Simulation summary

1. Zr3Fe [Cmcm]: PBE E_form -0.13 eV/atom
2. Sr3Al2O5Cl2 [I4/mmm], no spin: r2SCAN density ρ 4.38 g/cm3, E_coh per atom 5.59 eV/atom
3. EuBe(BF4)F3 [R3m]: r2SCAN density ρ 4.01 g/cm3, energy above the lowest-energy combination of other phases 113 meV/atom, E_coh per atom 5.29 eV/atom
4. MgFeAs [P-62m]: r2SCAN total magnetic moment per atom 0.00 μB/atom